Within PBEsol, Hf₂Ti₃C₂N₃ in Cm, no. 8 ((010)-plane biaxial strain: -1.5%) is found to have a mean atomic volume of 10.3 Å³ per atom.

AgTe₃ in Im3̄m, no. 229 was studied in PET-OMat-S (machine-learned potential), where its ΔE_f equals 0.00 eV per atom.

V2AlC MAX phase in P63/mmc (+2% biaxial strain in the (0001) plane) was studied in r²SCAN, where its out-of-plane strain normal to (0001) equals -1.271 %.

In the lab, HfC (NaCl type, Fm-3m) shows a formation enthalpy of -219 kJ/mol. HfC in P6₃mc, no. 186 (P63mc starting geometry (form 2)) was studied in PBE, where its ΔE_f equals -0.43 eV per atom.

ZnSiN₂ in R3m, no. 160 was studied in PET-OMAD-S+D3(BJ) (machine-learned potential), where its mean atomic volume equals 10.3 Å³ per atom.

Sn₃SiGe₅C₉ in P31m, no. 157 ((0001)-plane biaxial strain: -2%) was studied in SevenNet-0 (machine-learned potential), where its mean atomic volume equals 13.1 Å³ per atom.

ZrHf₂S₅Se in P3m1, no. 156 ((0001)-plane biaxial strain: -1.5%) was studied in MACE-MPA-0+D3(BJ) (machine-learned potential), where its strain-induced change in total energy equals 5.466 meV/atom and its average in-plane stress (tensile positive) equals -2.704 GPa.

Zn₄MgCaAs₄ in P2/m, no. 10 ((001)-plane biaxial strain: -2.4%) was studied in PET-OMAD-S (machine-learned potential), where its lowest Γ-point phonon frequency excluding acoustic modes (imaginary reported as negative) equals 64.05 cm-1.

Within rigid-ion Morse (force field), Mg4ZnO5 in I4/mmm is found to have a G_VRH of 103.0 GPa, a VRH Young's modulus of 257.5 GPa, an elastic tensor component C11 of 311.7 GPa, an elastic tensor component C12 of 94.79 GPa, an elastic tensor component C13 of 108.5 GPa and an elastic tensor component C33 of 300.7 GPa.

Within r²SCAN, a sheet of H2MnO2 (-1% biaxial strain in its plane) is found to have a total magnetic moment per atom of 1.00 Bohr magnetons per atom.

Within AM05, AlGaScInO₆ in R3, no. 146 (uniaxial strain ε = +0.75% along [0001]) is found to have a calculated min. direct gap of 3.046 eV.

WNiCu₂O₆ in R3, no. 146 was studied in PBE+U, where its total magnetic moment per atom equals 0.40 Bohr magnetons per atom.

TiBa₂SbS₆ in P3̄m1, no. 164 was studied in PBEsol, where its lowest Γ-point phonon frequency excluding acoustic modes (imaginary reported as negative) equals -50.03 cm-1.

ordered Ge₀.₅Si₀.₅O₂ in P321, no. 150 (at a pressure of 3 GPa) was studied in SCAN, where its directionally averaged hole effective mass (harmonic mean) equals 2.036 m_e.

Within r²SCAN, ordered Mg₀.₄Zn₀.₆O in Cm, no. 8 ((001)-plane biaxial strain: -1.2%) (remark: doubtful) is found to have a directionally averaged hole effective mass (harmonic mean) of 0.851 m_e.

Measurements on unstrained ZnO (wurtzite, P63mc) find a band gap of 3.2 eV. B1 ZnO ((001)-plane biaxial strain: +1.5%) was studied in PBE+D3(BJ), where its calculated energy gap equals 0.74 eV.